Simulation summary

compound  space group  case  theory  work function φ [eV]
SrPdZnGe2(100) slab  I-4m2  6.4 Å thick film  HSE06 hybrid DFT  3.83
YZrSe3(010) slab  P21/m  5.7 Å thick film  DFT-LDA  4.54